DFT results

[rev-vdW-DF2] YOCl in Pmmn: computed VBM–CBM gap = 4.9 eV